Simulation summary

AlTiN$_2$ (I-42d, #122), Zn substituting for Al ($\mathrm{Zn_{Al}}$), 1 in 8 | optB88-vdW | density of states within about 0.4 eV of the Fermi energy: 0.519 states/eV per atom
Pb$_5$Co$_{11}$ (Pm-3m, #221) | LDA | density of states within about 0.4 eV of the Fermi energy: 1.386 states/eV per atom | degree of spin polarisation around E$_F$: -60.33 % | Γ-point frequency of the computational cell's topmost phonon branch: 246.7 cm-1 | maximum atom-resolved spin moment: 1.546 μB | magnetocrystalline anisotropy per atom (positive favours an easy axis over an easy plane): 0.000 meV atom⁻¹ | MCA energy density (+ easy axis, − easy plane): 0.000 MJ/m³
Ga$_2$Co (I4/mmm, #139) | PBEsol | computed E$_g$: 0.00 eV
IrFe$_{14}$V (Cmmm, #65), neutral vacancy on the Fe sublattice ($\mathrm{v_{Fe}}$) (site 3 of 6), 32-atom cell | r2SCAN (remark: doubtful) | mean outward NN displacement Δr around the defect: -0.061 Å | greatest distance moved by any host atom: 0.071 Å
SrB$_2$C$_2$ (I4/mcm, #140) | HSE06 | computed E$_g$: 0.86 eV
Mo$_3$B$_2$ (P4/mbm, #127), S substituting for B ($\mathrm{S_{B}}$), 1 in 12 | r2SCAN | density of states within about 0.4 eV of the Fermi energy: 0.532 states/eV per atom
(100) NiRuTi$_2$Ge$_2$ surface (Pmn2$_1$, #31), 5.7 Å film | HSE06 (remark: doubtful: the cells may differ in a second way, such as a distortion that only some of them made, so their differences needn't come from the stated change) | density of states within about 0.2 eV of the Fermi energy: 0.300 states/eV per atom
(100) Al$_5$PAsSb$_3$ surface (Imm2, #44), 8.4 Å film | SG4 | IP: 4.70 eV
AlTiBr$_2$Cl$_4$ (P-1, #2) | r2SCAN | net magnetic moment μ: 0.12 μ_B/atom
(110) AlFe$_5$Ti$_4$ surface (P4/mmm, #123), 8.2 Å film | PBEsol | vacuum work function: 4.62 eV
Mg5ZnO6 (P-3m1), neutral O vacancy (site 3 of 3), 48-atom cell, from the pure elements | r2SCAN | formation enthalpy: 5.83 eV
CoFe$_4$Mn$_6$Ge (Amm2, #38) | PBEsol | net magnetic moment μ: 1.54 μ_B/atom
ErPd2Sn (Fm-3m) | PBEsol+SOC | density of states within about 0.2 eV of the Fermi energy: 2.044 states/eV per atom | maximum atom-resolved spin moment: 2.428 μB | largest absolute orbital contribution to an atom's magnetic moment: 3.347 μB [experiment: ordered moment = 5.7 μB (L2_1 (Heusler), for Er)]
(110) Ni$_3$Fe$_2$Mn surface (Amm2, #38), 3.7 Å film | PBEsol | density of states within about 0.2 eV of the Fermi energy: 1.101 states/eV per atom | degree of spin polarisation around E$_F$: -66.21 % | maximum atom-resolved spin moment: 3.670 μB
Mo2Ru3Ni3 (P-6m2), Pt substituting for Ru, 1 in 9 | r2SCAN | unit cell dimension a: 5.361 Å | length of lattice vector c: 4.174 Å | average bond length at the dopant site (12 nearest neighbors): 2.660 Å | volume change per atom: 0.518 %
TiMoSi4 (C2/m) | PBEsol | volume: 13.9 Å³/atom